the MgC₂(100) surface in #136 (3.9 Å thick film) was studied in HSE, where its electron affinity (EA) equals 2.9 eV.

Within GGA-PBEsol, silver at the zinc position in Sc₄Ir₂PdZn in #166 (substitution level 1/4) (remark: doubtful) is found to have a ΔE_sub of 0.2 eV.